## tetragonal CuSn₄ (#139)
revPBE results
remark: doubtful: it includes the strain energy of another functional's geometry
E_f: 0.1 eV per atom